Calculated properties

When the recoil ejection of O from the surface of bare α-MoO3(010) (outermost O atom with 1 O-Mo bond to the surface, recoil along the outward surface normal, 1.29 nm² cell, 0 K) is calculated with DFT-r2SCAN, the oxygen–molybdenum bond length to the surface before the kick is 1.69 Å, the net Bader charge of the kicked oxygen atom prior to recoil is -0.60 e and the avg. Bader charge (bonded Mo neighbors, pre-kick) is 2.46 e.